First-principles data

indium zinc oxide (amorphous, 1 In per 3 Zn), O atom (bonded to 1 In and 3 Zn; 2.45 Å from the defect) at interstitial H (charge -1; as H on metal; nearest metals Zn at 1.7 Å, Zn at 1.7 Å, Zn at 2.5 Å, Zn at 2.7 Å and Zn at 2.8 Å); r2SCAN meta-GGA (remark: such values missed their lab check; a learned potential made the glass; usually not the lowest form at this charge; the sign means little, as η is near 1); C_Q (e²qQ/h) of ¹⁷O 2.73 MHz; EFG tensor asymmetry 0.94
Mo/Ta(110) (single adatom); r2SCAN+rVV10; closest Ta separation at the diffusion saddle point (lowest-barrier hop) 2.42 Å; vertical distance above the clean surface's outermost atom at the saddle of the minimum-barrier hop 1.82 Å; Bader charge at the transition state for the most favourable hop -0.41 e; magnitude of the adatom's Hirshfeld spin moment at the transition state of the lowest-barrier hop 0.82 μB
reaction WCl2Br2⁺(g) → WCl2Br(g) + Br⁺(g); ωB97M-V//ωB97X-D3(BJ) (remark: not checked against measurements); 0 K dissociation energy 6.72 eV
a 2-atom Mg cluster on Cu(111), lowest form found, unreacted with the surface; RPBE (remark: the same calculation in r2SCAN+rVV10 missed its lab check); energy released per atom when isolated adatoms aggregate into the cluster (positive if exothermic) -0.05 eV; ΔE for detaching one adatom to infinite separation on the surface -0.10 eV; formation energy per atom relative to the bulk metal 0.04 eV; energy released per atom on forming the adsorbed cluster from free gas-phase atoms (positive if exothermic) 1.30 eV
3C-SiC in F-43m, niobium on the carbon site; r2SCAN with HSE06 band edges + a hydrogenic model with r2SCAN's band mass (remark: less sure for a partly filled d or f shell); (1+/0) thermodynamic transition level above the valence band edge 2.19 eV; (1+/0) thermodynamic transition level below the conduction band edge 0.04 eV
free-standing (101) slab of polar orthorhombic (Pca21) HfO2 with 8 cation layers, P along c, 1 F⁻ adsorbed on the P+ surface and 1 F substituting for O on the P− surface per 36 Å²; r2SCAN+rVV10 (remark: not checked against measurements); cation-plane spacing d(7–8), numbered inwards from the face at the positive end of the polarisation 1.640 Å
aqueous reaction [PH(O)2(OCH2CH3)]⁻ + H2O → CH3CH2OH + [PH(O)2(OH)]⁻, 1 M undissociated species in pure water, implicit solvent only; DLPNO-CCSD(T)/CBS//B3LYP-D4 plus ωB97M-V/SMD solvation (remark: checked against only a few measurements); change in Gibbs energy on reaction at 25 °C -1.5 kJ/mol
gas-phase reaction Nb(OEt)5 + NH3 → Nb(NH2)(OEt)4 + EtOH; PBE0-D3(BJ) (remark: not checked against measurements; the saddle lies below the separated products; the barrier from the reactants' complex may be much higher); Δ‡H (one step, 298 K, from separated reactants) 12.3 kJ/mol; ΔS‡ (298 K, 1 bar), one step, relative to separated reactants -165 J/(mol K)
gaseous TaEtCl3, name: trichloro(ethyl)tantalum; ωB97M-V//ωB97X-D3(BJ); ΔE for cation relaxation from the neutral equilibrium structure to a rearranged structure -0.50 eV
bare W(110), Cl atom (bonded to 3 W of the surface; one of 2 alike) of reacted Cl2 (split into 2 × Cl (on W)), coverage 0.88 per nm²; r2SCAN ΔSCF on r2SCAN+rVV10 geometries (remark: not checked against measurements; other products may be lower); Cl 2p3/2 XPS BE shift (ref. Cl bonded to Cl in Cl2 gas, adsorbate-free surface WF added) -3.38 eV; Cl 2p3/2 XPS shift, initial-state part (ref. Cl bonded to Cl in Cl2 gas, Φ of adsorbate-free surface added) 0.37 eV; final-state contribution to the Cl 2p3/2 core-level shift relative to Cl bonded to Cl in gas-phase Cl2 after adding the work function of the adsorbate-free surface -3.75 eV
gas-phase reaction cyclo[CHCHCHCHCHCHCHCH] → cyclo[CCHCHCHCHCHCHCH] + H; a collision-limit estimate on PBE0-D3(BJ) with Lindemann falloff (remark: not checked against measurements); log10 of the upper limit to the rate constant in s⁻¹ at 300 °C in 100 Pa of N2 -17.2
an isolated pair of neutral As and Pb atoms, lowest electronic state found, classical scattering by the repulsive part of the potential, by centre-of-mass energy; scalar-relativistic ωB97M-V (remark: not checked against measurements); momentum-transport cross section for collisions at 100 eV 5.03 Å²; momentum-transport cross section for collisions at 300 eV 3.27 Å²; momentum-transport cross section for collisions at 1000 eV 1.88 Å²; momentum-transport cross section for collisions at 3000 eV 1.03 Å²
Si-O hydrolysis of Si(OH)3-OSn(OH)3(aq) by H2O (Sn silicate cluster), in neat water with 3 additional explicit waters, associative route; r2SCAN-D4/SMD//B3LYP-D4 (remark: this method missed its lab check; includes the metal's uptake of water; the metal may hold too few waters; forms with a further bridge, which can be much lower, were left out); G(reactant complex) − G(separated reactants) at 25 °C -51.3 kJ/mol; free energy of TS1 (Si–O formation with H transfer) relative to the isolated reactants at 25 °C 10.0 kJ/mol; ΔG(INT) vs. separated reactants (adduct, 25 °C) -6.4 kJ/mol; ΔG of TS2 vs. separated reactants (Si–O cleavage, 25 °C) 1.1 kJ/mol; relative free energy of the product complex (PC) at 25 °C, with the sum of the isolated reactants set to zero -40.5 kJ/mol
AlN(10-10) with each surface Al terminated by one F and each surface N by one H, etch step *AlF + *NH + HF(g) + HF(g) → *AlF-F + *NH-H + HF(g) (HF splitting its H-F bond over AlF and NH, with a second HF as the proton's relay), computational cell spanning 0.93 nm² in the surface plane; transition-state theory on rev-vdW-DF2//r2SCAN+rVV10 (remark: not checked against measurements; the products lie above the transition state); log10(k/s⁻¹) for barrier crossing from the adsorbed state at 25 °C -20.4; log10(k/s⁻¹) for barrier crossing from the adsorbed state at 250 °C -7.0; log10(k/s⁻¹) for barrier crossing from the adsorbed state at 600 °C 0.1
amorphous Al2O3 with 7.2 F per nm², reaction F* + MoOCl4 → Cl* + MoOFCl3, 1.11 nm² cell, gas at 10 Pa; transition-state theory on HSE06-D3(BJ)//r2SCAN+rVV10 (remark: r2SCAN+rVV10 missed its lab check on sticking probabilities; a lower path may exist; includes a rearrangement of the surface; one patch of a glass that a learned potential made; the slab has a lower form); log10(r_net / s⁻¹) per site at 150 °C, competing reactions neglected -0.1; log10(r_net / s⁻¹) per site at 250 °C, competing reactions neglected 1.0; log10(r_net / s⁻¹) per site at 350 °C, competing reactions neglected 0.6; log10(r_net / s⁻¹) per site at 450 °C, competing reactions neglected 0.4
a-InGaZnO (In:Ga:Zn = 1:3:6), O atom (bonded to 1 Ga and 2 Zn; 2.86 Å from the defect) at an O vacancy holding one H (charge +1; as H on metal; the missing O was bonded to 1 In and 2 Zn; nearest metals Zn at 1.9 Å, In at 2.1 Å, Zn at 2.4 Å, Zn at 3.0 Å and Zn at 3.0 Å); LAK on r2SCAN geometries (remark: such values missed their lab check; a learned potential made the glass); C_Q (e²qQ/h) of ¹⁷O 4.44 MHz